First-principles data

Compound	Space group	Method	Average distance between Ti and its 2 nearest neighbours [Å]
ordered Hf$_{1.5}$Ti$_{0.5}$Zr$_{2}$N	No. 69	r2SCAN	2.092